Calculated properties

- HfZrO4 (Pc), F on O's site next to F on O's site, an ordered alloy, in its lowest form at each charge: hybrid DFT (HSE06) (remark: the pair may not be bound; not checked against measurements) min eig(P$_{ij}$), elastic dipole tensor, q = +2, E$_{F}$ − E$_{VBM}$ = 0 (positive for expansion) -3.0 eV, intermediate principal value of the force dipole tensor (elastic dipole, positive for dilation of the crystal) in the +2 charge state, E$_{F}$ at the valence band top 3.8 eV, elastic dipole tensor, max. principal value (q = +2, E$_{F}$ at VBM, > 0 for expansion) 5.5 eV
- a-HfO$_{2}$ slab with 6.7 surface OH per nm², tetrakis(dimethylamido)hafnium adsorbed on a full inhibitor layer of 3-hexyne (bound by hexyne + H* → C6H11*; 2.5 per nm²), 1.19 nm² slab cell, gas phase at 10 Pa: transition-state theory on ωB97M-V//r2SCAN+rVV10 (remark: not checked against measurements; one patch of a glass that a learned potential made; with estimated vibrations) base-10 logarithm of the equilibrium fractional coverage of the intact adsorbate at 250 °C, without reactions -7.8